Calculated properties

A neutral Fe vacancy in rhombohedral Mo-Fe compound Mo6Fe7 (space group No. 166) (3a site (0, 0, 0), Fe-rich conditions) was studied in r2SCAN, where its formation energy equals 1.76 eV. Within r2SCAN, a neutral Ni vacancy in γ-H3NiZr (in the nickel-rich limit) is found to have a formation energy of 1.14 eV. A neutral Sn vacancy in SrAu2Sn2 (space group P4/nmm) (site 2b at 0.75 0.25 0.5, Sn-rich) was studied in r2SCAN, where its formation energy equals 0.62 eV. Within r2SCAN, a neutral F vacancy in tetragonal calcium copper fluoride CaCuF4 (space group No. 140) (in the fluorine-rich limit) is found to have a formation energy of 4.36 eV. Within r2SCAN, a neutral P vacancy in Na4Ag2BiP (space group Amm2) (P-rich) is found to have a formation energy of 2.26 eV. Within r²SCAN+rVV10, a neutral Sb vacancy in Sb2S3 (space group C2/m) (site 4i at 0.01 0 0.29, Sb-rich) (remark: ends as S on Sb's site beside a vacancy of S) is found to have a formation energy of 2.03 eV. A neutral Cl vacancy in orthorhombic Cl8Cs5IS4U2 (space group No. 71) (Wyck. 8l, x/a = 0, y/b = 0.24, z/c = 0.14, Cl-rich chemical potential limit) was studied in r²SCAN+rVV10, where its formation energy equals 3.27 eV. A neutral W vacancy in rhombohedral barium tungsten oxide Ba3W2O9 (space group No. 167) (in the tungsten-rich limit) was studied in r2SCAN, where its formation energy equals 12.69 eV. Within r2SCAN, a neutral C vacancy in anti-CdI2-type tantalum hemicarbide (in the carbon-rich limit) is found to have a formation energy of 3.52 eV. Within r²SCAN+rVV10, a neutral Se vacancy in HfSe3 (space group P21/m) (site 2e at 0.05 0.25 0.83, Se-rich) is found to have a formation energy of 0.46 eV. Within r²SCAN+rVV10, a neutral In vacancy in chalcopyrite InAlAs2 (space group I-42d) (In-rich) is found to have a formation energy of 4.22 eV. Within r2SCAN, a neutral Cd vacancy in hexagonal Tb-Cd compound TbCd2 (space group No. 191) (in the cadmium-rich limit) is found to have a formation energy of 1.62 eV. Within r2SCAN, a neutral B vacancy in SrB4O7 (space group Pmn21) (site 4b at 0.25 0.82 1.0, B-rich) is found to have a formation energy of 9.70 eV. A neutral N vacancy in hexagonal Co3N (tricobalt nitride) (space group No. 182) (in the nitrogen-rich limit) was studied in r2SCAN, where its formation energy equals -0.22 eV. A neutral Se vacancy in monoclinic FO3SeY (space group No. 11) (in the selenium-rich limit) was studied in r2SCAN, where its formation energy equals 5.41 eV. Within r2SCAN, a neutral Sr vacancy in monazite-type strontium selenate (in the strontium-rich limit) is found to have a formation energy of 12.63 eV.